| compound | case | functional | result |
|---|---|---|---|
| rs-AlN with 2.08 cation% Li and 4.17 cation% Hf | cell and ions relaxed to zero stress, single Al45Hf2LiN48 SQS cell | r2SCAN+rVV10 | mean Bader charge of Al 2.54 e; mean Bader charge of Li 0.88 e; mean Bader charge of Hf 2.40 e; mean Bader charge of N -2.50 e |
| Mg-Si co-doped h-BN-like AlN (16.7% Mg, 16.7% Si of cation sites), constrained to be planar | Al32Mg8Si8N48 SQS supercell, one configuration, coherent with wurtzite (0001) at 0% biaxial strain | r2SCAN+rVV10 | mean Bader charge of Al 2.52 e; mean Bader charge of Mg 1.70 e; mean Bader charge of Si 3.17 e; mean Bader charge of N -2.50 e |
| rock salt Al0.67Sc0.33N with Mg on 8.33% of the cation sites and Si on 8.33% of the cation sites | stress-free, one quasi-random Al24Sc16Si4Mg4N48 cell | r2SCAN+rVV10 | mean Bader charge of Al 2.52 e; mean Bader charge of Sc 1.89 e; mean Bader charge of Mg 1.71 e; mean Bader charge of Si 3.06 e; mean Bader charge of N -2.29 e |
| Mg-Si co-doped h-BN-like AlN (8.33% Mg, 8.33% Si of cation sites), constrained to be planar | Al40Mg4Si4N48 SQS supercell, one configuration, coherent with wurtzite (0001) at 0% biaxial strain | r2SCAN+rVV10 | mean Bader charge of Al 2.53 e; mean Bader charge of Mg 1.69 e; mean Bader charge of Si 3.19 e; mean Bader charge of N -2.51 e |
| Zn-Zr co-doped h-BN-like AlN (16.7% Zn, 16.7% Zr of cation sites), constrained to be planar | Al32Zn8Zr8N48 SQS supercell, one configuration, coherent with wurtzite (0001) at +1% biaxial strain | r2SCAN+rVV10 | mean Bader charge of Al 2.52 e; mean Bader charge of Zn 1.11 e; mean Bader charge of Zr 2.29 e; mean Bader charge of N -2.24 e |
| Zn-Zr co-doped h-BN-like AlN (8.33% Zn, 8.33% Zr of cation sites), constrained to be planar | Al40Zn4Zr4N48 SQS supercell, one configuration, coherent with wurtzite (0001) at +3% biaxial strain | r2SCAN+rVV10 | mean Bader charge of Al 2.52 e; mean Bader charge of Zn 1.14 e; mean Bader charge of Zr 2.31 e; mean Bader charge of N -2.39 e |
| Be/Ti co-substituted wurtzite AlN with cation-site fractions of 4.17% Be and 4.17% Ti | cell and ions relaxed to zero stress, single Al44Be2Ti2N48 SQS cell | r2SCAN+rVV10 | mean Bader charge of Al 2.50 e; mean Bader charge of Be 1.73 e; mean Bader charge of Ti 2.05 e; mean Bader charge of N -2.45 e |
| rs-AlN with 37.5 cation% Mg and 12.5 cation% W | cell and ions relaxed to zero stress, single Al24Mg18W6N48 SQS cell | r2SCAN+rVV10 | mean Bader charge of Al 2.53 e; mean Bader charge of Mg 1.71 e; mean Bader charge of W 2.61 e; mean Bader charge of N -2.23 e |
| zinc blende AlN with Be on 4.17% of the cation sites and Ge on 4.17% of the cation sites | stress-free, one quasi-random Al44Be2Ge2N48 cell | r2SCAN+rVV10 | mean Bader charge of Al 2.49 e; mean Bader charge of Ge 2.04 e; mean Bader charge of Be 1.73 e; mean Bader charge of N -2.44 e |
| rock salt Al0.75Sc0.25N with Hf on 4.17% of the cation sites and C on 4.17% of the anion sites | stress-free, one quasi-random Al34Sc12Hf2C2N46 cell | r2SCAN+rVV10 | mean Bader charge of Al 2.52 e; mean Bader charge of Sc 1.88 e; mean Bader charge of Hf 2.34 e; mean Bader charge of N -2.34 e; mean Bader charge of C -2.62 e |
| Ga-Gd co-doped h-BN-like AlN (8.33% Ga, 8.33% Gd of cation sites), constrained to be planar | cell and ions relaxed to zero stress, single Al40Ga4Gd4N48 SQS cell | r2SCAN+rVV10 | mean Bader charge of Al 2.52 e; mean Bader charge of Ga 1.70 e; mean Bader charge of Gd 1.85 e; mean Bader charge of N -2.39 e |
| Ca-Zr codoped zincblende Al0.75Sc0.25N with 8.33% and 8.33% of the cations replaced, respectively | cell and ions relaxed to zero stress, single Al28Sc12Zr4Ca4N48 SQS cell | r2SCAN+rVV10 | mean Bader charge of Al 2.48 e; mean Bader charge of Sc 1.85 e; mean Bader charge of Ca 1.42 e; mean Bader charge of Zr 2.24 e; mean Bader charge of N -2.21 e |
| rock salt Al0.75Sc0.25N with C on 2.08% of the anion sites and O on 2.08% of the anion sites | cell and ions relaxed to zero stress, single Al36Sc12CN46O SQS cell | r2SCAN+rVV10 | mean Bader charge of Al 2.53 e; mean Bader charge of Sc 1.89 e; mean Bader charge of N -2.38 e; mean Bader charge of C -2.67 e; mean Bader charge of O -1.62 e |
| rs-AlN with 16.7 cation% Ca and 16.7 cation% Sn | cell and ions relaxed to zero stress, single Al32Ca8Sn8N48 SQS cell | r2SCAN+rVV10 | mean Bader charge of Al 2.51 e; mean Bader charge of Sn 2.15 e; mean Bader charge of Ca 1.41 e; mean Bader charge of N -2.27 e |